Simulation summary

crystal, system, functional, remark, ZPE(TS) − ZPE(separated reactants) [eV], ZPE(adsorbed state before reaction) − ZPE(separated reactants) [eV], difference in zero-point energy between the separated products and the separated reactants (products minus reactants) [eV]
α-cristobalite SiO₂(101) surface with a single-silanol density of 4.9 nm⁻², "reaction O-H* + Co(acac)2 → O-Co(acac)* + Hacac (first ligand exchange), surface cell area 1.63 nm²", r²SCAN+rVV10, a structure isn't fully relaxed, -0.05, 0.01, 0.01